Simulation summary

crystal	symmetry	case	theory	remark	result
Au1 Nb2 Ta1(001) surface	#129	-	DFT (r2SCAN)	on (001), next to Au	r²SCAN barrier height E_b for dissociative chemisorption of gaseous H₂O 0.92 eV; r2SCAN E_act for H₂O_ads dissociation 1.24 eV; H₂O dissociation TS energy (r2SCAN) 0.92 eV
LiMgMnIn12Ga2As16	Fmm2	(111) surface	DFT (r2SCAN)	on the MgIn2GaAs4 side of (111), with the saddle 0.06 eV below the gas	r²SCAN barrier height E_b for dissociative chemisorption of gaseous H₂O 0.00 eV
Ga2 Pt4 Rh1(110) surface	#72	-	DFT (r2SCAN)	on (110), O next to Ga, H to Pt	r²SCAN barrier height E_b for dissociative chemisorption of gaseous H₂O 0.09 eV; r2SCAN E_act for H₂O_ads dissociation 0.60 eV; H₂O dissociation TS energy (r2SCAN) 0.09 eV
Ta3Al2C2	R-3m	(0001) surface	DFT (r2SCAN)	on (0001), with the saddle 0.56 eV below the gas	r²SCAN barrier height E_b for dissociative chemisorption of gaseous H₂O 0.00 eV
Ni6 Ta1 Te2(001) surface	#107	-	DFT (r2SCAN)	on the NiTe side of (001), next to Ni	r²SCAN barrier height E_b for dissociative chemisorption of gaseous H₂O 1.21 eV; r2SCAN E_act for H₂O_ads dissociation 1.50 eV; H₂O dissociation TS energy (r2SCAN) 1.21 eV; r²SCAN co-adsorption energy of adjacent H₂O fragments 0.40 eV
PtCd4	Im-3m	(110) surface	DFT (r2SCAN)	on (110), O nearest to Cd, H to Pt	r²SCAN barrier height E_b for dissociative chemisorption of gaseous H₂O 0.38 eV; r2SCAN E_act for H₂O_ads dissociation 0.71 eV; H₂O dissociation TS energy (r2SCAN) 0.38 eV
Pd3 Tl1(001) surface	#25	-	DFT (r2SCAN)	on the Pd3Tl side of (001), next to Pd	r²SCAN barrier height E_b for dissociative chemisorption of gaseous H₂O 0.47 eV; r2SCAN E_act for H₂O_ads dissociation 0.89 eV; H₂O dissociation TS energy (r2SCAN) 0.47 eV; r²SCAN co-adsorption energy of adjacent H₂O fragments -0.15 eV
Ir2 Pt2 Rh1 V1(001) surface	#12	-	DFT (r2SCAN)	on (001), next to Pt	r²SCAN barrier height E_b for dissociative chemisorption of gaseous H₂O 0.83 eV; r2SCAN E_act for H₂O_ads dissociation 1.15 eV; H₂O dissociation TS energy (r2SCAN) 0.83 eV; r²SCAN co-adsorption energy of adjacent H₂O fragments 0.66 eV
Au2 Nb1 Re2 Ta1 Ti2(001) surface	#51	-	DFT (r2SCAN)	on (001), next to Au	r²SCAN barrier height E_b for dissociative chemisorption of gaseous H₂O 0.91 eV; r2SCAN E_act for H₂O_ads dissociation 1.21 eV; H₂O dissociation TS energy (r2SCAN) 0.91 eV; r²SCAN co-adsorption energy of adjacent H₂O fragments 0.32 eV
Fe2Co3NiGaSi	Pmn21	(010) surface	DFT (r2SCAN)	on (010), O next to Fe, H to Co, Fe and Ni	r²SCAN barrier height E_b for dissociative chemisorption of gaseous H₂O 0.23 eV; r2SCAN E_act for H₂O_ads dissociation 0.74 eV; H₂O dissociation TS energy (r2SCAN) 0.23 eV
Ca3 H1 Si8(0001) surface	#166	-	DFT (r2SCAN)	on (0001), with the saddle 0.02 eV below the gas	r²SCAN barrier height E_b for dissociative chemisorption of gaseous H₂O 0.00 eV
Mg2 N2 Ti3(0001) surface	#194	-	DFT (r2SCAN)	on (0001), nearest to Mg	r²SCAN barrier height E_b for dissociative chemisorption of gaseous H₂O 0.24 eV; r2SCAN E_act for H₂O_ads dissociation 0.61 eV; H₂O dissociation TS energy (r2SCAN) 0.24 eV
dinickel germanide(111) surface	#129	-	DFT (r2SCAN)	on (111), next to Ni	r²SCAN barrier height E_b for dissociative chemisorption of gaseous H₂O 0.60 eV; r2SCAN E_act for H₂O_ads dissociation 0.99 eV; H₂O dissociation TS energy (r2SCAN) 0.6 eV
Mn2FeN3	P63/mmc	(0001) surface	DFT (r2SCAN)	on (0001), with the saddle 0.39 eV below the gas	r²SCAN barrier height E_b for dissociative chemisorption of gaseous H₂O 0.00 eV
ordered W₀.₈₇₅Mo₀.₁₂₅(011̄2) surface	#166	-	DFT (r2SCAN)	on (01−12), with the saddle 0.21 eV below the gas	r²SCAN barrier height E_b for dissociative chemisorption of gaseous H₂O 0.00 eV
dicobalt phosphide(110) surface	#225	-	DFT (r2SCAN)	on (110), with the saddle 0.33 eV below the gas	r²SCAN barrier height E_b for dissociative chemisorption of gaseous H₂O 0.00 eV